DFT results

Calculations on La₄N₂Se₃ [Pnnm, #58] (at the lattice parameters of La₄N₂S₃) with HSE06@PBE yield a computed band gap of 1.87 eV.
Calculations on PbTi₂SnO₆ (lead titanium tin oxide) [P4/mmm, #123] (at a pressure of 1.5 GPa) with r2SCAN (remark: doubtful) yield an electron effective mass of 0.70 electron masses.
With PBEsol, we obtain for Li4CaCdGe2 [R-3m] (-1% biaxial strain in the (0001) plane) a computed band gap of 0.00 eV.
With LDA, we obtain for FeNiO₂ (iron nickel oxide) [C2/m, #12] ([010] axis strained by +1%, remaining dimensions unchanged) (remark: doubtful: the average over energy may be far from the value at the Fermi level itself, and can even change the other way) a density of states within about 0.4 eV of the Fermi level of 0.815 states/eV per atom.